Calculations on CuSrH3 (Cmc2_1, orthorhombic) (external pressure of 10 GPa) with DFT-r2SCAN yield a longest distance from H to its first shell of neighbours of 1.653 Å and a change in volume of -15.30 %.
With HSE06+D3, we obtain for SnH4 (tin(IV) hydride) (C2/c, monoclinic) (external pressure of 2 GPa) a longest distance from H to its first shell of neighbours of 1.702 Å and a change in volume of -25.30 %.